| crystal | space group | method | average distance from Sn to its 9 nearest neighbors [angstrom] |
|---|---|---|---|
| ordered Sc$_4$Pt$_3$Sn$_{0.5}$Ge$_{0.5}$ | #42 | r²SCAN | 2.897 |